Computed values

Ca8Zn7SnO16 (100) (space group Cm) by r2SCAN → surface energy 0.7 J/m²
Sc3AgN (112) (space group Imma) by r2SCAN → surface energy 1.7 J/m²